Computed values

When Au on Zn's site in zinc-blende ZnS in F-43m (in the growth that favours it most, with chemical potentials relative to the elements of -0.26 eV for Au and -1.97 eV for Zn) is calculated with r2SCAN with HSE06 band edges + a polaron self-interaction correction (remark: not checked against measurements), the defect formation energy at the valence band maximum (q = 0) is 1.36 eV.